Calculated properties

Formula & Space group & Functional & Result \\
\hline
KLaSn2O6 & P4/mmm & LAK & electron effective mass 0.27 electron masses \\
orthorhombic ordered In0.5Al0.5Sb & Amm2, #38 & r2SCAN & lattice constant a 5.511 Å; lattice constant b 5.707 Å; lattice constant c 6.903 Å; density 5.894 g/cm³; mean distance to the nearest neighbour 2.859 Å \\
rhombohedral ScAlIn2O6 & R3, #146 & B3LYP & calculated band gap 4.6 eV \\
hexagonal Au2AgGe & P-6m2, #187 & PET-OMat-S (machine-learned potential) & volume 21 Å³ per atom \\